Computed values

Within rev-vdW-DF2, the loss of one Br atom from adsorbed MoOBr4 to the Mo(321) surface, leaving MoOBr3* and Br* (remark: this method missed its lab check) is found to have a forward activation barrier from the adsorbed reactant of 0.02 eV and a TS energy vs. gas-phase reactant of -6.58 eV. Within ωB97M-V/SMD//B3LYP-D4 with no outer waters, RuF6²⁻ (aq) (S = 1 state in an octahedral environment) is found to have a HOMO energy of -9.065 eV, a LUMO energy (may be a diffuse state) of -0.777 eV, a continuum-model energy of solvation of -840.0 kJ mol⁻¹ and a μ (center-of-mass origin) of 0.00 D.